Calculated properties

PBEsol on r2SCAN+rVV10 geometries run on freestanding HfO2 membrane with (010) faces and 6 cation layers, derived from the monoclinic P21/c polymorph, 1×2 cell, bare (remark: not checked against measurements) finished: surface energy per unit area (mean of both faces) = 1.48 J m-2, energy measured from that of the bulk P21/c monoclinic structure = 405.1 meV per cation, absolute electrostatic potential energy difference between the vacuum regions on either side of the slab = 0.00 eV
one-shot HSE06 on r2SCAN+rVV10 orbitals and geometries run on a free-standing (100) film of 6 cation layers cut from non-polar orthorhombic (Pbcn) ZrO2, indexed on a 5.0 × 5.6 × 5.2 Å cell, with 1 H2O taken up on each face per 29 Å² cell (remark: the same calculation in r2SCAN+rVV10 missed its lab check; the Pbcn crystal isn't quite a minimum) finished: surface energy per unit area (mean of both faces, relative to the crystal and free H2O at 0 K) = 0.90 J m-2, binding energy per adsorbed H2O relative to the pristine film (negative for favorable binding) = -2.120 eV
r2SCAN on r2SCAN+rVV10 geometries run on a free-standing (-111) film of 5 cation layers cut from monoclinic (P21/c) Hf0.5Zr0.5O2, Hf and Zr in alternate planes, at -3% biaxial strain, bare (remark: not checked against measurements) finished: surface energy per unit area (mean of both faces, relative to the equally strained crystal) = 1.08 J m-2, E − E_bulk(monoclinic P21/c, unstrained) = 385.3 meV per cation, E_bulk(parent crystal, same strain) − E_bulk(monoclinic P21/c, unstrained) = 106.8 meV per cation, absolute electrostatic potential energy difference between the vacuum regions on either side of the slab = 0.08 eV